compound, symmetry, functional, effective mass of the hole polaron [m0]
wurtz-stannite AgCd2GaSe4, -, r²SCAN+rVV10 and r²SCAN, 0.71
Zn2Si2SbAs3, C2, DFT-r2SCAN, 0.26